Simulation summary

compound, symmetry, system, functional, result
(100) HfTiB2 surface, "Pmn21, #31", 9.4 Å film, PET-OMat-S (machine-learned potential), specific surface energy 2.8 J/m²
(100) HfZrNbN3 surface, "P21/m, #11", 11.2 Å film, DFT-PBE, electronic density of states near the Fermi level (within about 0.2 eV) 0.487 states/eV per atom